Computed values

LaYMg (space group I4mm) / DFT-r2SCAN / magnetization M 0.2 μB per atom
rhombohedral KLi6O6Rh (space group R-3m) / DFT-r2SCAN / magnetization M 0.1 μB per atom
tetragonal Ba3Cu2HgO10SrTl2 (space group I4mm) / r2SCAN+U / magnetization M 0.0 μB per atom
monoclinic Al3C3Mn2Mo4 (space group C2/c) / DFT-r2SCAN / magnetization M 0.4 μB per atom
orthorhombic NaP2S6V (space group Fdd2) / DFT-r2SCAN / magnetization M 0.2 μB per atom
orthorhombic CoSiY (space group Pnma) / DFT-r2SCAN / magnetization M 0.0 μB per atom
Nb5Mo4Ni (space group P4/mmm) / DFT-r2SCAN / magnetization M 0.0 μB per atom
orthorhombic Co3Nb2Ru3 (space group Pmmm) / DFT-r2SCAN / magnetization M 0.0 μB per atom
monoclinic Bi2NpS6Tl3 (space group C2/m) / r2SCAN+rVV10 / magnetization M 0.0 μB per atom
monoclinic CoHLiO5S (space group P21/c) / r2SCAN+U / magnetization M 0.0 μB per atom
tetragonal Rh2Si2U (space group I4/mmm) / DFT-r2SCAN / magnetization M 0.0 μB per atom
K4ScPu3O8 (space group R-3m) / DFT-r2SCAN / magnetization M 0.9 μB per atom
Zr2VAu (space group P4/mmm) / DFT-r2SCAN / magnetization M 0.0 μB per atom
monoclinic Br5Cs2Cu2 (space group C2/m) / r2SCAN+rVV10 / magnetization M 0.0 μB per atom
orthorhombic La11Mg9Pd4 (space group Cmmm) / DFT-r2SCAN / magnetization M 0.0 μB per atom
K3Mn4F12 (space group Im-3m) / r2SCAN+U / magnetization M 1.0 μB per atom